Simulation summary

Task: estimate the PBE result for Pt$_{2}$CuAl$_{5}$ intermetallic [Pm] (remark: doubtful: it includes the strain energy of another functional's geometry).
Answer: formation energy from the elements -0.50 eV per atom

Q: What does SevenNet-l3i5 (machine-learned potential) give for YTaSe4 [C2/c]?
A: The formation energy from the elements is -1.09 eV per atom.